First-principles data

[r2SCAN+rVV10] Sc2Ni (Fd-3m, #227): magnetic moment = 0.0 μB per atom
[r²SCAN] KAg2SbS4 (I-42m): magnetic moment = 0.0 μB per atom
[r2SCAN+rVV10] SrGa2Te4 (Cccm, #66): magnetic moment = 0.0 μB per atom
[r²SCAN] PrNi4As2 (P4_2/mnm, #136) (remark: 4f moments left out; the magnetic order is undecided): magnetic moment = 0.0 μB per atom
[r²SCAN] Li6Au2Zn (P-3m1, #164): magnetic moment = 0.0 μB per atom
[r²SCAN] LiSr3TaO6 (R-3c): magnetic moment = 0.0 μB per atom
[r2SCAN+U] RaCu(AsO4)F (P2_12_12_1, #19) (remark: the magnetic order is undecided): magnetic moment = 0.1 μB per atom
[r²SCAN] AuV2S4 (Imm2, #44): magnetic moment = 0.0 μB per atom
[r²SCAN] KNdO2 (R-3m, #166) (remark: 4f moments left out): magnetic moment = 0.0 μB per atom
[r2SCAN+rVV10] Cu2HgSnTe2S2 (C2, #5): magnetic moment = 0.0 μB per atom
[r2SCAN+U] CuV2(PO4)3 (C2, #5): magnetic moment = 0.1 μB per atom
[r²SCAN] Ho6SbO12 (R-3, #148) (remark: 4f moments left out): magnetic moment = 0.1 μB per atom